Within DD-RSH-CAM, the La_Mo defect in rhombohedral MoS2 is found to have a distance from the La atom to its nearest neighbour, S (charge 0) of 2.69 Å, a displacement of the La atom from the lattice site (charge 0) of 0.30 Å, a distance from the La atom to its nearest neighbour, S (charge -1) of 2.69 Å, a displacement of the La atom from the lattice site (charge -1) of 0.01 Å, a distance from the La atom to its nearest neighbour, S (charge -2) of 2.69 Å and a displacement of the La atom from the lattice site (charge -2) of 0.03 Å.